crystal; system; functional; remark; log10 of the rate constant in cm³ molecule⁻¹ s⁻¹ (100 °C, high-pressure limit); log10 of the rate constant in cm³ molecule⁻¹ s⁻¹ (200 °C, high-pressure limit); log10 of the rate constant in cm³ molecule⁻¹ s⁻¹ (300 °C, high-pressure limit); log10 of the rate constant in cm³ molecule⁻¹ s⁻¹ (400 °C, high-pressure limit)
gas-phase reaction Al(CH3CH(CH3)O)(CH3)2 + SiH(OSiH3)3 → Al(Si(OSiH3)3)(CH3)2 + CH3CH(CH3)OH; "second reactant: a molecular model of a hydride; surface modeled: silica"; transition-state theory with Eckart tunneling on ωB97M-V//ωB97X-D3(BJ); "not checked against measurements; another of the model's groups binds in the highest saddle, which may lie too low"; -32.7; -29.1; -26.8; -25.2
homogeneous gas reaction in which RuCl2(CO)3 and BH3 swap ligands to yield RuHCl(CO)3 and BH2Cl; -; transition-state theory with Eckart tunneling on PW6B95-D3(BJ)//ωB97X-D3(BJ); "not checked against measurements; in ωB97M-V at 300 °C it's limited by collisions, so only an upper bound; overstated, as the saddle lies below the reactants"; -9.2; -9.2; -9.1; -9.1